First-principles data

With r2SCAN meta-GGA, we obtain for Zr_{Ti} in L12 TiAl3 (on 1 of 8 sublattice sites) a lattice parameter a of 3.973 Å, a mean distance between the dopant and its 12 nearest neighbours of 2.850 Å and a ΔV_atom/V_atom of 1.314 %.

With r2SCAN meta-GGA, we obtain for a (11-20)-oriented rhombohedral Ir2CoZn surface (No. 160) (slab thickness = 8.1 Å) a magnetic moment per atom of 0.69 Bohr magnetons per atom.

With HSE06 hybrid DFT, we obtain for Sn_{Sb} (next to 1 Ga and 3 In) in orthorhombic In2Ga4AlSb7 (No. 44) (on 1 of 14 sublattice sites) (remark: doubtful: the cell isn't fully relaxed) a substitution energy of 1.04 eV.

With HSE06 hybrid DFT, we obtain for a (10-11)-oriented rhombohedral Co5Te6 surface (No. 148) (slab thickness = 5.4 Å) a density of states N(E) averaged over approximately EF ± 0.2 eV of 0.419 states/eV per atom.